First-principles data

We ran optB88-vdW//rev-vdW-DF2 on a Cp overlayer on the mixed Co/Si-terminated (110) face of CoSi2 (A = 1.62 nm²) (remark: not checked against measurements; the surface itself rearranges) and found that its adlayer formation energy per adsorbate at 3.1/nm², with gaseous CH4 and H2 as reference states is 5.29 eV.
We ran r2SCAN+rVV10//rev-vdW-DF2 on an adlayer of atomic O on Al/Ni-terminated NiAl(110) (0.94 nm² cell) (remark: not checked against measurements; the surface itself rearranges) and found that its integral formation energy per adsorbate at 10.7 nm⁻², referred to gaseous O2 is -3.59 eV, its integral formation energy per adsorbate at 12.8 nm⁻², referred to gaseous O2 is -3.55 eV and its integral formation energy per adsorbate at 13.8 nm⁻², referred to gaseous O2 is -3.47 eV.
We ran RPBE//rev-vdW-DF2 on N(CH3)2 overlayer on Mo(321) (A = 1.11 nm²) and found that its adsorbate formation energy, averaged over all adsorbates at 0.9/nm², with respect to CH4(g), NH3(g) and H2(g) is 1.08 eV, its adsorbate formation energy, averaged over all adsorbates at 1.8/nm², with respect to CH4(g), NH3(g) and H2(g) is 1.07 eV, its adsorbate formation energy, averaged over all adsorbates at 2.7/nm², with respect to CH4(g), NH3(g) and H2(g) is 1.06 eV, its adsorbate formation energy, averaged over all adsorbates at 3.6/nm², with respect to CH4(g), NH3(g) and H2(g) is 1.25 eV, its adsorbate formation energy, averaged over all adsorbates at 4.5/nm², with respect to CH4(g), NH3(g) and H2(g) is 1.65 eV and its adsorbate formation energy, averaged over all adsorbates at 5.4/nm², with respect to CH4(g), NH3(g) and H2(g) is 2.07 eV.
We ran rev-vdW-DF2 on an adlayer of acac on Ru(0001) (1.59 nm² cell, acac: acetylacetonate) (remark: not checked against measurements; a forced packing, past saturation) and found that its adsorbate formation energy, averaged over all adsorbates at 5.0/nm², with respect to CH4(g), H2O(g) and H2(g) is 4.99 eV.
We ran r2SCAN+rVV10//rev-vdW-DF2 on an adlayer of NH2 on Si-terminated tetragonal MoSi2(112) (1.24 nm² cell) (remark: not checked against measurements) and found that its adlayer formation energy per adsorbate at 0.8/nm², with gaseous NH3 and H2 as reference states is -1.10 eV.
When the CH3C-covered Si-terminated TiSi(210) surface (cell axes b < c < a) (A = 0.97 nm²) is calculated with r2SCAN+rVV10//rev-vdW-DF2 (remark: not checked against measurements), the adlayer formation energy per adsorbate at 7.2/nm², with gaseous CH4 and H2 as reference states is 2.20 eV and the adlayer formation energy per adsorbate at 8.2/nm², with gaseous CH4 and H2 as reference states is 2.26 eV.
We ran rev-vdW-DF2 on CN adlayer on Al-terminated RuAl(100) (A = 1.07 nm²) (remark: not checked against measurements; the surface itself rearranges; may be far too high, as forms that rebuild the surface were set aside) and found that its adsorbate formation energy, averaged over all adsorbates at 10.2/nm², with respect to CH4(g), NH3(g) and H2(g) is 2.47 eV.
We ran RPBE//rev-vdW-DF2 on a layer of adsorbed N atoms on Si/Ti-terminated C54 TiSi2(131) (lattice parameters a < b < c) (A = 1.11 nm²) (remark: not checked against measurements) and found that its integral formation energy per adsorbate at 0.9 nm⁻², referred to gaseous N2 is -1.19 eV and its integral formation energy per adsorbate at 3.6 nm⁻², referred to gaseous N2 is -0.99 eV.
When layer of Cl adatoms on the Si-terminated (110) surface of Mo5Si3 (A = 1.01 nm²) is calculated with RPBE//rev-vdW-DF2 (remark: not checked against measurements), the integral formation energy per adsorbate at 9.0 nm⁻², referred to gaseous Cl2 is -1.43 eV and the integral formation energy per adsorbate at 9.9 nm⁻², referred to gaseous Cl2 is -1.23 eV.
We ran rev-vdW-DF2 on an adlayer of atomic N on Rh(211) (1.07 nm² cell) (remark: the surface itself rearranges) and found that its integral formation energy per adsorbate at 9.4 nm⁻², referred to gaseous N2 is -0.09 eV, its integral formation energy per adsorbate at 13.1 nm⁻², referred to gaseous N2 is 0.30 eV and its integral formation energy per adsorbate at 18.7 nm⁻², referred to gaseous N2 is 0.74 eV.
When layer of N adatoms on the Si-terminated (10-12) surface of NbSi2 (A = 1.53 nm²) is calculated with rev-vdW-DF2 (remark: not checked against measurements; the surface itself rearranges; at best metastable in rev-vdW-DF2; may be far too high, as forms that rebuild the surface were set aside), the integral formation energy per adsorbate at 14.3 nm⁻², referred to gaseous N2 is -0.69 eV and the integral formation energy per adsorbate at 15.0 nm⁻², referred to gaseous N2 is -0.63 eV.
When Al3Sc(111) slab with Al/Sc termination and a CN adsorbate layer (A = 1.16 nm²) is calculated with r2SCAN+rVV10//rev-vdW-DF2 (remark: not checked against measurements; lies above a mixture of thinner and denser layers in rev-vdW-DF2), the adsorbate formation energy, averaged over all adsorbates at 3.4/nm², with respect to CH4(g), NH3(g) and H2(g) is 2.39 eV.